{"formula": "ZnBeO2", "sg": "Pna21", "case": "wavelength: 193, thickness: 1200, diameter: 40, bias: 3, gap: HSE06, bands: semilocal", "xc": "HSE06, without spin-orbit coupling", "calculated photodiode band gap [eV]": 4.79}
{"formula": "ThOs2P2", "sg": "Pnma, no. 62", "xc": "r2SCAN, at 300 K with vibrations", "vibrationally corrected r²SCAN volume at 300 K [Å3/atom]": 16.71}
{"formula": "BaAl4GeTe8", "sg": "C2, no. 5", "xc": "r2SCAN", "V/N [Å3/atom]": 35.0}
{"formula": "Na2BiNi2V3O12", "sg": "I41/acd, no. 142", "case": "temperature: 300", "xc": "Boltzmann equation in r2SCAN+U", "remark": "without scattering by spins", "orientation-averaged phonon thermal conductivity at T = 300 K from r²SCAN+U Boltzmann transport calculations [W/m·K]": 1.50, "minimum over directions of the lattice thermal conductivity κ_l at 300 K from Boltzmann transport using r2SCAN with a Hubbard U correction [W/m·K]": 1.42, "κ_L,max/κ_L,min at 300 K from the r²SCAN+U phonon BTE": 1.08}
{"formula": "CsKHgGe", "sg": "Pbcm, no. 57", "xc": "r2SCAN+rVV10", "ρ [g/cc]": 5.13, "decomposition energy (negative if stable) [meV per atom]": 35, "E_coh [eV per atom]": 1.88}
{"formula": "NaLi2Ca3Mg3SbAs2Te3", "sg": "P31m, no. 157", "xc": "TASK", "calculated energy difference ΔE_g between the smallest direct and fundamental band gaps in TASK [eV]": 0.38}
{"formula": "K2MgSn", "sg": "P63/mmc, no. 194", "xc": "HSE06+D3", "V/N [Å3/atom]": 33.3}
{"formula": "Sr2Sb2O5", "sg": "P21/m, no. 11", "xc": "r2SCAN", "incompressibility [GPa]": 49}
{"formula": "ErNiZnSi2", "sg": "I-4m2, no. 119", "xc": "r2SCAN", "V/N [Å3/atom]": 15.4}
{"formula": "GaAl3P4", "sg": "P3m1, no. 156", "xc": "r2SCAN+rVV10", "net spin moment [μ_B/atom]": 0.00}
{"formula": "Ru2TiSn", "sg": "I4/mmm, no. 139", "xc": "r2SCAN+rVV10", "ρ [g/cc]": 10.09, "decomposition energy (negative if stable) [meV per atom]": 43, "E_coh [eV per atom]": 6.07}
{"formula": "Cu3Ga", "sg": "Fm-3m, no. 225", "xc": "r2SCAN", "shear elastic modulus [GPa]": 33, "Young's modulus [GPa]": 93}
{"formula": "GeSeS", "sg": "I212121, no. 24", "xc": "HSE06", "calculated minimum direct band gap [eV]": 3.00}
{"formula": "Rb2As3", "sg": "Fmmm", "xc": "HSE06", "calculated electronic band gap [eV]": 0.94}
{"formula": "Zr2CoAs2", "sg": "P63/mmc, no. 194", "xc": "PBEsol", "ρ [g/cc]": 7.70, "decomposition energy (negative if stable) [meV per atom]": 55, "total density of states (TDOS) at E_F [per eV per atom]": 0.52}
{"formula": "Li2Ga3AlAs2Te4", "sg": "P-4m2, no. 115", "xc": "r2SCAN+rVV10", "incompressibility [GPa]": 42}